First-principles data

hexagonal IrB3 (P63/mmc, no. 194) / HSE06 / N(E) within ~0.4 eV of E_F: 0.311 states/eV per atom
fluorite-type platinum dialuminide (Fm-3m, no. 225), Cd-for-Pt substitution (Cd_Pt), 1 in 16 / LDA / N(E) within ~0.4 eV of E_F: 0.364 states/eV per atom
monoclinic Sr2PdGe2 (C2/m, no. 12), neutral vacancy on the Ge sublattice (V_Ge) (9-fold site), 30-atom cell / r2SCAN / N(E) within ~0.4 eV of E_F: 0.496 states/eV per atom
Heusler ScAu2Al, neutral Al antisite on the Sc site (Al_Sc), 32-atom cell / PBEsol / N(E) within ~0.4 eV of E_F: 0.415 states/eV per atom
Ge3Bi2Te6 (P1) / HSE06 / N(E) within ~0.4 eV of E_F: 0.184 states/eV per atom
triclinic Mg2Sc3Ag3 (P-1, no. 2), neutral Mg antisite on the Ag site (Mg_Ag) (8-fold site), 32-atom cell / rMS-RPBEl / N(E) within ~0.4 eV of E_F: 0.749 states/eV per atom
tetragonal CaPd2Ag4 (I4/mmm, no. 139), neutral Pd antisite on the Ag site (Pd_Ag), 28-atom cell / r2SCAN+D3(BJ)+SOC / N(E) within ~0.4 eV of E_F: 0.331 states/eV per atom
Pt7In (Fm-3m) / vdW-DF-cx / N(E) within ~0.4 eV of E_F: 1.038 states/eV per atom
rhombohedral Y2NO (R-3m, no. 166) / MS-PBEl / N(E) within ~0.4 eV of E_F: 0.242 states/eV per atom
monoclinic Ru5Al6 (C2/m, no. 12), neutral vacancy on the Ru sublattice (V_Ru) (site 3 of 3), 33-atom cell / PBEsol (remark: doubtful: it relaxed to a cell whose proportions differ from the given one's by over 8%) / N(E) within ~0.4 eV of E_F: 0.663 states/eV per atom
tetragonal Fe6PtPdNi4 (P4mm, no. 99) / r2SCAN / N(E) within ~0.4 eV of E_F: 0.631 states/eV per atom / spin polarisation near the Fermi level: -54.98 % / max. atomic spin moment m_s: 2.999 Bohr magnetons
rhombohedral Sc2MoAl3 (R-3m, no. 166), neutral Mo antisite on the Sc site (Mo_Sc), 24-atom cell / PBEsol / N(E) within ~0.4 eV of E_F: 0.738 states/eV per atom
tetragonal La8Sb5Te (I-4, no. 82) / LDA / N(E) within ~0.4 eV of E_F: 0.970 states/eV per atom
Si2C (I-4m2) / GFN1-xTB (tight binding) / N(E) within ~0.4 eV of E_F: 0.061 states/eV per atom
hexagonal ZrAuZn4 (P6/mmm, no. 191) / v2-sregTM / N(E) within ~0.4 eV of E_F: 0.400 states/eV per atom
Mo2Co2Ni3Si8 (R3m), Ge substituting for Si (site 6 of 8), 1 in 24 / PBEsol / N(E) within ~0.4 eV of E_F: 0.450 states/eV per atom